When NaIrTe2 [P63/mmc] (-0.75% biaxial strain in the (0001) plane) is calculated with HSE, the out-of-plane strain ε_⊥ for the (0001) orientation is 0.663 %. We ran optB88-vdW on PdNi2AgSn2 [Cmmm] (+2.4% biaxial strain in the (100) plane) and found that its cell volume per atom is 19.3 Å³ per atom. When SrAuZn2Si [Fmm2] is calculated with r²SCAN, the electronic density of states near the Fermi level (within about 0.4 eV) is 0.300 states/eV per atom, the maximum zone-centre vibrational frequency of the computational cell is 303.7 1/cm and the ΔH_mix relative to SrAuZn3 (I4mm) and SrAuSi3 (I4mm) is -97.65 meV per atom. We ran GGA-PBEsol on BaAg2TiF8 [P2/m] (at 2 GPa) and found that its static relative permittivity is 10.8.